Computed values

PBEsol on HSE06 geometries gives the Ni_La defect in hexagonal La2O3 (P-3m1, No. 164) (charge -2, spin 1/2, about C1 symmetry, nucleus: La with 7 O at 2.37 to 2.75 Å, 4.63 Å from the atom with the most spin) (remark: hardly checked against measurements for such a metal; the isotropic part lacks core polarization) an isotropic hyperfine constant a_iso of ¹³⁹La of 20.9 MHz and a b(¹³⁹La) (A∥ = a_iso + 2b) of 4.20 MHz.